Simulation summary

Task: estimate the PBE result for monoclinic TaNb2Bi3 (Cm, monoclinic).
Answer: incompressibility 111 GPa

Q: What does EAM (force field) give for tetragonal Pt2CoCu9 (P4/mmm, tetragonal)?
A: The incompressibility is 152 GPa.